Computed values

r²SCAN+D3 gives a-Ge₄₀Se₂₈.₈Si₁₇S₁₄.₂ (remark: a learned potential made the glass) a theoretical energy gap excluding band tails of 1.401 eV.
r²SCAN+rVV10 predicts that a-ZrO₂-Ta₂O₅-SiO₂-Y₂O₃ (molar ratio 58.5:15.2:19.5:6.7) (remark: a learned potential made the glass) has a high-frequency relative permittivity (ε∞) of 4.14 and a static dielectric constant of 19.2.
r²SCAN+rVV10 predicts that amorphous In83W17 oxide (remark: a learned potential made the glass) has a k_min(300 K) in the Cahill-Pohl model of 0.81 W/mK, a κ_min (Cahill-Pohl, high-T limit) of 0.88 W/mK, a longitudinal sound velocity of 4.47 km s⁻¹ and a shear sound velocity of 2.22 km s⁻¹.
r²SCAN+rVV10 predicts that a-Se₆₅Ge₂₄Te₁₁ (remark: a learned potential made the glass; this method failed its lab check; its conductivities tend to be low) has a κAF at 300 K of 0.128 W/mK and a Dth at 300 K of 0.103 mm²/s.
r²SCAN+rVV10 predicts that a-In₂O₃-ZnO-Al₂O₃ (molar ratio 43.8:43.8:12.5) (remark: a learned potential made the glass) has a mass per unit volume of 6.071 g/cm^3, a Young's modulus of 104.383 GPa, an average cation coordination number of 5.036, a mean bond length of 2.068 Å and a ΔE_form of -1.962 eV atom⁻¹.
r²SCAN+rVV10 predicts that a-Si₀.₈₆Zr₀.₁₄O₀.₅₁N₀.₉₉ (remark: a learned potential made the glass) has a volumetric mass density of 3.32 g/cm^3.
r2SCAN predicts that a-SiO₂-Sc₂O₃-MgO (molar ratio 77.2:8.7:14.1) (remark: a learned potential made the glass) has an energy of formation per atom of -3.012 eV atom⁻¹.
r²SCAN+rVV10 gives amorphous SiO₂-doped TiO₂ (11 mol% SiO₂) (remark: a learned potential made the glass) a high-frequency relative permittivity (ε∞) of 5.04 and a static dielectric constant of 24.8.
r²SCAN+rVV10 predicts that a-Sb₄₆Se₄₁Ge₁₃ (remark: a learned potential made the glass) has a volumetric mass density of 5.35 g/cm^3.
r2SCAN predicts that Zr₆₀Ta₃₄Si₆ metallic glass (remark: a learned potential made the glass) has a volumetric mass density of 9.30 g/cm^3.
r²SCAN+rVV10 predicts that a-Si₀.₃₂N₀.₁₈H₀.₅ (1.859 g/cc) (remark: a learned potential made the glass; this method failed its lab check; its conductivities tend to be low) has a κAF at 300 K of 0.503 W/mK and a Dth at 300 K of 0.281 mm²/s.
r²SCAN+rVV10 predicts that a-Si₀.₈₂Zr₀.₁₈O₀.₄₉N (remark: a learned potential made the glass) has a k_min(300 K) in the Cahill-Pohl model of 1.4 W/mK, a κ_min (Cahill-Pohl, high-T limit) of 1.8 W/mK, a longitudinal sound velocity of 8.05 km s⁻¹ and a shear sound velocity of 4.46 km s⁻¹.
r2SCAN gives amorphous Fe77B16Si7 (remark: a learned potential made the glass) a harmonic specific heat at 500 K of 0.504 kJ/(kg K) and a harmonic specific heat at 600 K of 0.513 kJ/(kg K).
r²SCAN+rVV10 gives a-B₃₆Si₆₄ (2.424 g/cc) (remark: a learned potential made the glass; this method failed its lab check; its conductivities tend to be low) a κAF at 300 K of 0.743 W/mK and a Dth at 300 K of 0.376 mm²/s.
r²SCAN+rVV10 gives a-La₂O₃-Al₂O₃-ZrO₂-HfO₂ (molar ratio 66.7:13.5:10.8:9) (remark: a learned potential made the glass; this method failed its lab check; its conductivities tend to be low) a κAF at 600 K of 0.825 W/mK.
a learned potential predicts that a-Se₇₅Ge₁₃Si₁₂ has a density (d) of 3.585 g/cm^3, a number density of 29.967 atoms/nm³ and an average CN of 2.504.
r²SCAN with HSE06's shift predicts that a-Te₃₅As₃₁Sb₂₂Ge₁₂ (remark: a learned potential made the glass) has a real part of the refractive index at 1550 nm of 4.897.
r²SCAN+rVV10 gives a-Ga₂O₃-HfO₂ (molar ratio 33.3:66.7) (remark: a learned potential made the glass; this method failed its lab check; its conductivities tend to be low) a κAF at 300 K of 0.801 W/mK and a Dth at 300 K of 0.317 mm²/s.
r2SCAN gives amorphous W51B36Zr13 (remark: a learned potential made the glass; this method failed its lab check) a thermal conductivity at 600 K of 8.17 W/mK.
r²SCAN+rVV10 predicts that amorphous Zn42Ge29W20Ga9 oxide (remark: a learned potential made the glass) has a volumetric mass density of 5.40 g/cm^3.
r2SCAN gives Ni on In's site in amorphous In2O3 (mean over sites) (remark: the same calculation in HSE06 failed its lab check; a learned potential made the glass) a (1+/0) donor level above the valence band of 0.59 eV and a (0/1-) acceptor level above the valence band of 1.19 eV.
r²SCAN+rVV10 predicts that a-TiO₂-Al₂O₃ (molar ratio 67.5:32.5) (remark: a learned potential made the glass) has a high-frequency relative permittivity (ε∞) of 4.28 and a static dielectric constant of 17.4.
r²SCAN+rVV10 predicts that a-Al₂O₃-TiO₂ (molar ratio 36.1:63.9) (remark: a learned potential made the glass; this method failed its lab check; its conductivities tend to be low) has a κAF at 100 K of 0.531 W/mK, a κAF at 150 K of 0.819 W/mK, a κAF at 200 K of 1.04 W/mK, a κAF at 250 K of 1.20 W/mK, a κAF at 400 K of 1.46 W/mK and a κAF at 500 K of 1.55 W/mK.
r²SCAN+rVV10 predicts that a-ZrO₂-Ta₂O₅ (molar ratio 83.7:16.3) (remark: a learned potential made the glass) has a volumetric mass density of 6.28 g/cm^3.
r²SCAN with HSE06's shift predicts that a-Te₅₉Sb₂₇Ga₉Ge₅ (remark: a learned potential made the glass; this method failed a lab check: Tauc gap, between like materials) has a theoretical optical band gap (Tauc) of 0.744 eV.
r²SCAN+rVV10 gives a-Se₆₂Te₂₂Ge₁₆ (remark: a learned potential made the glass) an average BEC of Ge of 2.45 e, an average BEC of Se of -0.88 e and an average BEC of Te of 0.70 e.
r2SCAN gives Zr₅₄Nb₄₆ metallic glass (remark: a learned potential made the glass; some cells are partly ordered) a Kubo-Greenwood resistivity at 300 K of 127 μΩ cm.
r²SCAN+rVV10 gives a-Si₀.₈₇B₀.₁₃O₁.₁₆N₀.₅₂ (remark: a learned potential made the glass; the cells have voids) an average BEC of B of 1.98 e, an average BEC of N of -2.01 e, an average BEC of O of -1.73 e and an average BEC of Si of 3.19 e.
r²SCAN+rVV10 gives amorphous Zr53Ti47 oxide (remark: a learned potential made the glass; this method failed its lab check; its conductivities tend to be low) a κAF at 100 K of 0.474 W/mK, a κAF at 150 K of 0.691 W/mK, a κAF at 200 K of 0.851 W/mK, a κAF at 250 K of 0.964 W/mK, a κAF at 400 K of 1.15 W/mK and a κAF at 500 K of 1.20 W/mK.
r2SCAN predicts that Co₅₃Fe₂₇Hf₁₄Si₆ metallic glass (remark: a learned potential made the glass; this method failed its lab check) has a phonon thermal conductivity at 300 K of 0.68 W/mK.
r²SCAN+rVV10 predicts that amorphous Si10Ge6Te49Se35 (remark: a learned potential made the glass; the alloy has partly unmixed; this method failed its lab check; its conductivities tend to be low) has a κAF at 300 K of 0.122 W/mK and a Dth at 300 K of 0.105 mm²/s.
r²SCAN+rVV10 predicts that a-Ta₂O₅-SiO₂ (molar ratio 61.3:38.7) (remark: a learned potential made the glass; this method failed its lab check; its conductivities tend to be low) has a κAF at 100 K of 0.327 W/mK, a κAF at 150 K of 0.435 W/mK, a κAF at 200 K of 0.511 W/mK, a κAF at 250 K of 0.569 W/mK, a κAF at 400 K of 0.676 W/mK and a κAF at 500 K of 0.715 W/mK.